First-principles data

reaction Mo((CH3)3CN)2(N(CH3)2)2* → Mo(CH3C(CH2)(CH3)N)((CH3)3CN)(N(CH3)2)2* + H* on Mo(321) precovered with 7.8 H per nm², surface cell area 1.67 nm² | harmonic transition-state theory on RPBE//rev-vdW-DF2 (remark: may be too fast, as any rise to the separated fragments isn't counted; the reactant is unbound in this method, so this means little) | log10(k1/s⁻¹), forward step, T = 200 °C 7.0 | log10(k1/s⁻¹), forward step, T = 300 °C 8.0 | log10(k1/s⁻¹), forward step, T = 400 °C 8.7
In-Ga-Zn oxide (amorphous, 5:1:6 metal atomic ratio), In atom (bonded to 4 O; to 6 O without the defect; 2.23 Å from the defect) at an O vacancy holding one H (charge -1; as H on metal; the missing O was bonded to 4 In; nearest metals In at 1.5 Å, In at 2.1 Å, In at 2.2 Å, In at 2.5 Å and Zn at 3.7 Å) | LAK on r2SCAN geometries (remark: such values missed their lab check, which had only other elements; a learned potential made the glass; it may ionize in a larger cell; metals trap two of the electrons, and in HSE06 such forms are almost never as stable as charge +1) | ¹¹⁵In quadrupolar coupling constant C_Q -252 MHz
hafnon (HfSiO4), point defect Au(Si) | DD-RSH-CAM | nearest-neighbour Au–O distance, charge state +1 1.89 angstrom | off-centre displacement of the Au atom at charge +1 0.90 angstrom | nearest-neighbour Au–O distance, charge state 0 1.87 angstrom | off-centre displacement of the Au atom at charge 0 0.44 angstrom | nearest-neighbour Au–O distance, charge state -1 1.93 angstrom | off-centre displacement of the Au atom at charge -1 0.01 angstrom
monoclinic ZrO2, Nb(Zr)-N(O) associate, charge +1, spin 1/2, on the O site with 3 Zr at a mean 2.09 Å, about C1 symmetry, nucleus: O with 3 Zr at 2.19 to 2.28 Å and 1 Nb at 2.23 Å, 2.85 Å from the atom with the most spin | r2SCAN on HSE06 geometries (remark: this charge is never the stable one) | eQV_zz/h at the ¹⁷O nucleus -1.73 MHz | Voronoi spin population of the atom 0.025 electrons